cubic magnesium oxide (100) (Fm-3m), 16.8 Å slab, relaxed in the 1×1 cell, cut between atomic planes 2.10 Å apart, with Mg and O outermost on both sides, for the Mg atom 0.05 Å below the outermost atom by DFT-r2SCAN -> outward displacement from the bulk site -0.02 Å, lateral displacement from the bulk site 0.00 Å, Bader charge 1.68 e, shortest Mg-O distance 2.08 Å
cubic copper (Fm-3m), step kink (step edge ∥ [011]) on the (100) surface, unreconstructed, from the vicinal (29 -5 3) surface with kinks 10.1 Å apart and terraces 9.1 Å wide, for the Cu atom with 6 neighbours within 3.03 Å by DFT-PBEsol -> outward displacement from the bulk site (normal to the vicinal surface) -0.15 Å, mean change in its bond lengths from the bulk -2.9 %, centre of its occupied d states (relative to the Fermi level) -2.33 eV
tetragonal tungsten disilicide (112) (I4/mmm), C11b structure, 15.7 Å slab, relaxed in the 1×1 cell, cut between atomic planes 0.67 Å apart, with Si outermost on both sides, for the W atom 0.87 Å below the outermost atom by DFT-r2SCAN -> outward displacement from the bulk site -0.10 Å, lateral displacement from the bulk site 0.09 Å, Bader charge 0.20 e, shortest W-Si distance 2.472 Å
cubic nickel monoaluminide (Pm-3m), [011]-oriented step edge on the aluminum-terminated (100) face, unreconstructed, one layer high, from the vicinal (3 -1 1) surface with terraces 6.1 Å wide, second lowest-energy edge termination in PBEsol at midway chemical potentials, whose least coordinated atom is Al with 6 neighbours, stoichiometric, for the Al atom with 10 neighbours within 2.98 Å by DFT-PBEsol -> outward displacement from the bulk site (normal to the vicinal surface) 0.11 Å, mean change in its bond lengths from the bulk 1.2 %